DFT results

[r2SCAN] Ca2Mg3Au2In in Cm: CIELAB lightness = 82, colour parameter a* = 0.00, CIELAB yellow-blue coordinate b* = -3, C* = 3
[r2SCAN] Ti3GaC in C2/m: CIELAB lightness = 74, colour parameter a* = 0.00, CIELAB yellow-blue coordinate b* = 3, C* = 3
[r2SCAN] ZnSc4N2S in P-6m2: CIELAB lightness = 61, colour parameter a* = 2, CIELAB yellow-blue coordinate b* = -2, C* = 3
[r2SCAN] YMg4Au in P-62m: CIELAB lightness = 84, colour parameter a* = 0.00, CIELAB yellow-blue coordinate b* = 2, C* = 2
[r2SCAN] Rh2ZnGe in Fm-3m: CIELAB lightness = 76, colour parameter a* = -5, CIELAB yellow-blue coordinate b* = 0.00, C* = 5
[r2SCAN] La2RhSi3 in P6/mmm: CIELAB lightness = 75, colour parameter a* = 0.00, CIELAB yellow-blue coordinate b* = 4, C* = 4
[r2SCAN] CaCu2Au10 in Fmmm: CIELAB lightness = 82, colour parameter a* = 4, CIELAB yellow-blue coordinate b* = 10, C* = 11
[r2SCAN+rVV10] La6BiAs2Se3 in C2/m: CIELAB lightness = 59, colour parameter a* = -5, CIELAB yellow-blue coordinate b* = -2, C* = 6
[r2SCAN] Ca2AgGe2 in P4/mbm: CIELAB lightness = 74, colour parameter a* = 1, CIELAB yellow-blue coordinate b* = 6, C* = 6
[r2SCAN] RuIr6Zn in P4/mmm: CIELAB lightness = 90, colour parameter a* = 0.00, CIELAB yellow-blue coordinate b* = 2, C* = 2
[r2SCAN] La2Ga3Al5 in P-4m2: CIELAB lightness = 81, colour parameter a* = 4, CIELAB yellow-blue coordinate b* = -1, C* = 4
[r2SCAN] MgGaAl3 in P2_1/m: CIELAB lightness = 93, colour parameter a* = 0.00, CIELAB yellow-blue coordinate b* = -1, C* = 1
[r2SCAN] Mg2Ag2Ga3 in C2/m: CIELAB lightness = 88, colour parameter a* = 1, CIELAB yellow-blue coordinate b* = -1, C* = 1
[r2SCAN] Ag3Mg4F12 in Im-3: CIELAB lightness = 30, colour parameter a* = 0.00, CIELAB yellow-blue coordinate b* = -8, C* = 8
[r2SCAN] CeRuSi in P4/nmm: CIELAB lightness = 74, colour parameter a* = 1, CIELAB yellow-blue coordinate b* = 1, C* = 1
[r2SCAN+rVV10] La4RuCl5 in C2/m: CIELAB lightness = 55, colour parameter a* = 6, CIELAB yellow-blue coordinate b* = -9, C* = 10